First-principles data

[ωB97M-V//ωB97X-D3(BJ)] gas-phase dissociation HfMeCl3⁻ → HfMeCl2 + Cl⁻ (remark: not checked against measurements): ΔE of dissociation at 0 K = 2.63 eV
[r²SCAN on r²SCAN+rVV10 geometries] hydroxylated α-Al₂O₃(0001) (15.3 bridging OH/nm²), Hf atom (bonded to 4 O, and to O of the surface) of intact adsorbed Hf(OEt)4, adsorption density 0.73 nm⁻²: Q_Bader of Hf (ground state) = 2.60 e, final-state Bader charge of Hf, including the core-hole charge = 2.73 e, number of electrons gained by the adsorbate on core-hole formation from Bader analysis, which overestimates the charge transfer = 0.16
[r²SCAN with half a core hole] amorphous In-Ga-Zn-O (In:Ga:Zn = 4:1:1), O atom (of a hydroxyl; neighbours Zn at 2.05 Å (which has 4 O), In at 2.16 Å (6 O), In at 2.16 Å (6 O); H at 1.015 Å; 1.01 Å from the defect) at interstitial H (charge +1; as a hydroxyl; nearest metals Zn at 2.2 Å, Zn at 2.3 Å, In at 2.7 Å, In at 2.7 Å and In at 2.8 Å) (remark: such values missed their lab check; a learned potential made the glass; includes a lasting rearrangement of the glass): chemical shift of the O K absorption edge onset vs. the same atom with the defect absent = 1.50 eV, ΔE_centroid (O K-edge XAS, relative to the same atom without the defect) = 1.55 eV
[DFT (r2SCAN)] GeSi₃ in P4̄m2, no. 115, As atom occupying a Ge lattice site, alloy with an ordered atomic arrangement (remark: may be far off, from a poor partition): Bader charge of the As atom in charge state +1 = -1.20 e, Bader charge of the As atom in charge state 0 = -1.08 e
[r²SCAN-D4//ωB97X-D3(BJ)] the gas-phase dissociative electron attachment e⁻ + ZnCl2(NHMe2) → ZnCl2⁻ + HNMe2 (remark: not checked against measurements): reaction threshold energy from thermochemistry at 0 K = -0.11 eV
[rev-vdW-DF2//r²SCAN+rVV10] otherwise H-covered Si(110), reaction SiH2CH3* + H* → SiH2* + CH4(g) (elimination from an adsorbed fragment; the group's CH3 leaves with the other site's H) at two bonded surface atoms (Si-SiH2CH3 and Si-H), 1.25 nm² cell (remark: not checked against measurements; the path's product lies well above the lowest): reverse barrier height measured from the adsorbed product state = 0.76 eV
[B2GP-PLYP-D3(BJ)//ωB97X-D3(BJ)] gas-phase dissociative ionization e⁻ + RhCp(CO)(OH2) → Rh(CO)(OH2)⁺ + Cp + 2 e⁻ (remark: not checked against measurements; a ground state's spin is unsure): reaction threshold energy from thermochemistry at 0 K = 10.30 eV
[RPBE//rev-vdW-DF2] ZrSi₂(010) in Cmcm, no. 63, outer planes as cut: Si2/Zr/Si/Si at depths of 0.0/2.1/2.9/4.5 Å, axes: 3.7 × 14.8 × 3.7 Å (remark: not checked against measurements): work function = 5.16 eV; vs expt.: ZrSi2 (Cmcm): work function 3.95 eV
[r²SCAN-D4/SMD//B3LYP-D4 with 12 explicit outer waters] the aqueous equilibrium [Ge(C2H4NO2)(OH)3(H2O)] + C2H5NO2 ⇌ [Ge(C2H4NO2)2(OH)2] + 2 H2O, ligand, in any protonation state: glycinate (remark: not checked against measurements, and ωB97M-V/SMD's mean absolute error on binding constants is 1.8 log units): logarithm of the equilibrium constant (log_10 K) at 25 °C = 2.2
[transition-state theory on optB88-vdW//r²SCAN+rVV10] a-SiO₂ slab with 4.1 surface OH per nm², reaction [C6H4N3]* + RuO4 → [C6H4N3]O2RuO2* at a full inhibitor layer of benzotriazole (bound by benzotriazole + OH* → C6H4N3* + H2O; 2.1 per nm²), less one molecule per cell,, 1.45 nm² slab cell, gas phase at 10 Pa (remark: not checked against measurements; a higher saddle may lie on the way; an unconfirmed saddle; one patch of a glass that a learned potential made; the product can fall back, so it assumes a further step that takes 1 s; the reference layer relaxed to a lower form; the slab has a lower form; with estimated vibrations): log₁₀ of the net reaction rate per surface site (s⁻¹) at 150 °C, side reactions ignored = -4.9, log₁₀ of the net reaction rate per surface site (s⁻¹) at 250 °C, side reactions ignored = -6.3, log₁₀ of the net reaction rate per surface site (s⁻¹) at 350 °C, side reactions ignored = -7.2
[rev-vdW-DF2] CCHO* + O* → CCO* + OH* on Ru(101̄1) (remark: this method missed its lab check): ΔE‡ from the separately adsorbed reactants = 1.64 eV
[r²SCAN+rVV10] HNMe2 adsorbed on hydroxylated bixbyite In2O3(111), with 3.4 bridging OH per nm², coverage 0.56 per nm², intact: net atoms-in-molecules (Bader) charge on the adsorbate = 0.09 e, adsorption-induced vacuum level shift = -0.25 eV
[harmonic transition-state theory on RPBE//rev-vdW-DF2] reaction Cu(hfac)(vtms)* → Cu(vtms)* + hfac* on Al-terminated θ-CuAl2(001), hfac: hexafluoroacetylacetonate, vtms: vinyltrimethylsilane, SiC5H12 (remark: the barrier may be too low, as DFT didn't follow the whole path; it probably has a faster way to split): lg(k_fwd/s⁻¹) at 200 °C = 11.9, lg(k_fwd/s⁻¹) at 300 °C = 12.0, lg(k_fwd/s⁻¹) at 400 °C = 12.1, base-10 logarithm of the reactive sticking coefficient at 300 °C = 0.0
[ωB97X-D3(BJ)] gaseous CrO2Me2⁻, doublet, anion of: dimethyldioxochromium: zero-point energy EZP = 2.103 eV
[DD-PBE0] O₂ interstitial in amorphous InGaZnO₄ with a low mass density of 5.24 g cm⁻³, cavity-adjacent position occupied in the 0 charge state by spin-triplet O₂, both O atoms uncoordinated by metal, εF at the CBM, chemical potential taken from O₂ gas (remark: a learned potential made the glass; not checked against measurements, and a related check on crystals missed; without dispersion; one site in one model; includes a lasting rearrangement of the glass): formation energy of the defect in the -1 charge state = -1.00 eV, formation energy of the defect in the -2 charge state = -1.67 eV
[r²SCAN+rVV10//rev-vdW-DF2] CH₃NH₂(ads) → CH₃(ads) + NH₂(ads) on ε-TaN(101̄1) (N termination) (remark: not checked against measurements): reaction energy for separately adsorbed reactants and products = -1.59 eV
[r²SCAN+rVV10] a 5-atom Nb cluster on bare TiN(100), unreacted with the surface (remark: this method missed its lab check): energy of the heaped or upright form less the flat-lying form = 0.28 eV
[LAK on r²SCAN geometries] amorphous In-Ga-Zn-O (In:Ga:Zn = 1:2:1), O atom (bonded to 2 In, 1 Ga and 1 Zn; 2.55 Å from the defect) at an O vacancy holding one H (charge +1; as H on metal; the missing O was bonded to 3 In and 1 Ga; nearest metals In at 1.9 Å, In at 2.5 Å, In at 2.6 Å, Ga at 2.7 Å and Zn at 3.0 Å) (remark: such values missed their lab check; a learned potential made the glass; includes a lasting rearrangement of the glass): ¹⁷O quadrupole coupling C_Q (eQV_zz/h) = -2.07 MHz
[DFT (LDA)] wurtzite AlN with Sc on 4.17% of the cation sites, stress-free, one quasi-random Al46Sc2N48 cell: static dielectric constant perpendicular to c at fixed strain = 8.28, ε∥(0) for E ∥ c at fixed strain = 9.93
[r²SCAN on HSE06 geometries] monoclinic ZrO₂, interstitial Zr, charge +3, spin 1/2, about C1 symmetry, nucleus: Zr with 7 O at 2.01 to 2.36 Å and 1 Zr at 2.57 Å, 2.57 Å from the atom with the most spin (remark: hardly checked against measurements for such a metal; much of the isotropic part may be the PAW potential's error; the isotropic part is numerically unsure by about 3 MHz; the orbital term is left out, and may be large; the isotropic part lacks core polarization; in a test radical the isotropic part was over 25% off the all-electron value): isotropic component of the ⁹¹Zr hyperfine tensor = 15.8 MHz
[r²SCAN+rVV10] P4mm PbTiO₃(001) slab between two RuO₂-terminated SrRuO₃(001) electrodes held at the same potential, 25 cation planes thick, ending in PbO, cubic perovskite SrRuO3 strained to fit the film, abrupt single-domain model, at the interface that the polarization points toward (remark: not checked against measurements): distance between the film's outermost cation plane and the first electrode plane = 1.68 angstrom, buckling of the first electrode layer = 0.13 angstrom, Q_Bader/A of the electrode's nearer half = -3.11 e/nm², average Bader charge of the film's outermost O atoms = -1.16 e, height of the film's outermost O atom relative to its last cation plane = -0.36 angstrom
[r²SCAN-D4/SMD//B3LYP-D4] HF-assisted hydrolysis of the Si-Cl bond of SiH(SiH₃)₂-Cl (cluster model of halogen-etched Si) in water, extra explicit waters: 3, etchant: 1 M, mechanism: associative (remark: this method missed its lab check; rough, as its top isn't a saddle): ΔG‡(25 °C, largest rise from reactants or any earlier minimum) = 37.6 kJ mol⁻¹, per-bond log10 TST rate (rate in s⁻¹) for 1 M etchant at T = 25 °C = 6.2
[r²SCAN+rVV10] single Ru adatom on one layer of pseudomorphic Nb on W(110) (remark: the added element's arrangement is assumed): distance to the closest Nb atom at the energetically most favorable site = 2.41 angstrom, adsorption height at the most stable site, measured from the clean surface's topmost atom = 1.81 angstrom, Bader charge at the most stable site = -0.92 e, size of the adatom's Hirshfeld spin moment at its lowest-energy binding site = 0.00 Bohr magnetons
[ωB97M-V without VV10//ωB97X-D3(BJ)] gaseous ZnHBr, name: bromohydridozinc: molecular dipole moment = 1.63 D
[ωB97M-V//ωB97X-D3(BJ)] the gas-phase dissociative electron attachment e⁻ + GeCl3(dmp) → GeCl3 + dmp⁻, dmp: 3-dimethylaminopropyl (remark: not checked against measurements): reaction threshold energy from thermochemistry at 0 K = 3.38 eV
[r²SCAN ΔSCF on r²SCAN+rVV10 geometries] bare GaN(10-10), O atom (in Cl2MoO2; bonded to Mo) of reacted MoO2Cl2 (split into ClMoO2 (on Ga and N) and Cl (on Ga)), coverage 1.01 per nm² (remark: its lab check passed, but had no case like this; other products may be lower; less sure, as electrons probably drifted into a level that the hole pulls down): O 1s BE (vs. E_vac of the adsorbate-free surface, one-point calibration to experiment) = 536.04 eV
[BEEF-vdW on rescaled rev-vdW-DF2 geometries] Ta in place of one Si atom in the top plane of the Si-terminated IrSi(011) surface, axes b < a < c (remark: the same calculation in rev-vdW-DF2 missed its lab check on pure metals; reference state: a whole plane shifted sideways, so it may depend on the slab's size): impurity segregation energy, E(this site) − E(same site type 4.5 Å deep) = 0.33 eV
[r²SCAN+rVV10 with HSE06 band edges] GaSb, W atom occupying a Ga lattice site, dopant-favourable growth limit, (Δμ_W, Δμ_Ga) = (0, -0.42) eV with respect to the elements (remark: an unsure finite-size correction; the defect may not keep this charge in a larger cell; not checked against measurements): formation energy at the VBM for charge state -2 = 5.52 eV, formation energy at the VBM for charge state -3 = 6.94 eV
[r²SCAN+rVV10//rev-vdW-DF2] reaction Rh(chd)* + O* → Rh(cyclo[CH2CHCHCHCHCH])* + OH* on Rh(111), chd: 1,3-cyclohexadiene (remark: this method puts whole depositions too far uphill; the slab's lower magnetic state isn't used): reaction energy for separately adsorbed reactants and products = -0.36 eV
[LAK on r²SCAN geometries] amorphous In-Ga oxide (In:Ga = 3:1), Ga atom (bonded to 4 O; 3.48 Å from the defect) at an O vacancy holding one H (charge -1; as H on metal; the missing O was bonded to 1 In and 2 Ga; nearest metals Ga at 1.8 Å, In at 2.0 Å, Ga at 2.7 Å, Ga at 3.0 Å and Ga at 3.5 Å) (remark: such values missed their lab check; a learned potential made the glass; it may ionize in a larger cell; metals trap two of the electrons, and in HSE06 such forms are almost never as stable as charge +1): ⁷¹Ga quadrupole coupling C_Q (eQV_zz/h) = -14.4 MHz
[DFT (r2SCAN)] Nb (bcc) sigma-5 (310)[001] symmetric tilt boundary containing Co, areal solute density 1/0.86 nm⁻² (remark: this method missed its lab check; the two sides sheared, so it depends on the coverage): ΔE_seg for the most stable segregation site, bulk Nb substitutional reference (negative = attractive) = -0.89 eV
[HSE06 ΔSCF on r²SCAN geometries] amorphous In-Zn mixed oxide with a molar In-to-Zn ratio of 1:3, O atom (neighbours Zn at 1.97 Å (which has 4 O), Zn at 1.99 Å (4 O), Zn at 1.99 Å (4 O), In at 2.16 Å (5 O)), quenched sample no. 1, free of defects (remark: not checked against measurements; a learned potential made the glass): ΔBE(O 1s) relative to the O mean in the defect-free film = 0.50 eV